{"formula": "rhombohedral Zr2AsP", "sg": "R3m", "xc": "WC", "density of states within about 0.2 eV of the Fermi level [states/eV per atom]": 0.188, "mean Fermi velocity [10⁵ m/s]": 3.454}
{"formula": "orthorhombic V4ReMo3", "sg": "Fmmm", "xc": "r²SCAN+rVV10", "density of states within about 0.2 eV of the Fermi level [states/eV per atom]": 0.636}
{"formula": "orthorhombic Ba2Ag2In", "sg": "Immm", "xc": "DFT (PBEsol)", "density of states within about 0.2 eV of the Fermi level [states/eV per atom]": 0.642, "shear modulus (Hill average) [GPa]": 15.39, "Young's modulus (Hill average) [GPa]": 40.48, "Drude plasma energy (mean over directions) [eV]": 3.401, "resistivity times mean free path, ρλ (mean over directions) [10⁻¹⁶ Ω m²]": 20.20, "Poisson's ratio (Hill average)": 0.316}
{"formula": "CdSiN2", "sg": "R-3m", "case": "on the lattice of CdCN2", "xc": "AM05", "density of states within about 0.2 eV of the Fermi level [states/eV per atom]": 0.166, "mean Fermi velocity [10⁵ m/s]": 3.117}
{"formula": "SrIn4", "sg": "I4/mmm", "case": "on the lattice of KIn4", "xc": "r²SCAN+SOC", "density of states within about 0.2 eV of the Fermi level [states/eV per atom]": 0.262}
{"formula": "monoclinic AuInTe4", "sg": "C2/m", "case": "-1.5% isotropic strain within the (001) plane", "xc": "v2-sregTM", "density of states within about 0.2 eV of the Fermi level [states/eV per atom]": 0.473}
{"formula": "tetragonal MnPtCu2", "sg": "I4/mmm", "xc": "vdW-DF-cx", "density of states within about 0.2 eV of the Fermi level [states/eV per atom]": 0.421, "mean Fermi velocity [10⁵ m/s]": 5.804, "spin polarisation near the Fermi level [%]": -16.19, "largest spin moment on one atom [μB]": 3.655}
{"formula": "rhombohedral Zr6CSb", "sg": "R-3", "case": "same cell size and shape as Ti6CSb", "xc": "DFT (PBEsol)", "density of states within about 0.2 eV of the Fermi level [states/eV per atom]": 0.773}
{"formula": "tetragonal LaPtZnAl2", "sg": "I4mm", "case": "same cell size and shape as SrPtZnAl2", "xc": "r2SCAN meta-GGA", "density of states within about 0.2 eV of the Fermi level [states/eV per atom]": 0.540, "Drude plasma energy (mean over directions) [eV]": 4.728, "Drude plasma energy (in the basal plane) [eV]": 5.083, "Drude plasma energy (along c) [eV]": 3.921, "resistivity times mean free path, ρλ (mean over directions) [10⁻¹⁶ Ω m²]": 13.60, "resistivity times mean free path, ρλ (in the basal plane) [10⁻¹⁶ Ω m²]": 11.59}
{"formula": "rhombohedral Hf2Mn3Ga", "sg": "R-3m", "xc": "r2SCAN meta-GGA", "density of states within about 0.2 eV of the Fermi level [states/eV per atom]": 0.782}
{"formula": "orthorhombic PtCu3", "sg": "Cmmm", "xc": "OFR2", "density of states within about 0.2 eV of the Fermi level [states/eV per atom]": 0.346, "mean Fermi velocity [10⁵ m/s]": 6.782}
{"formula": "tetragonal Lu2S", "sg": "P4/nmm", "xc": "LDA (VWN)", "density of states within about 0.2 eV of the Fermi level [states/eV per atom]": 0.616}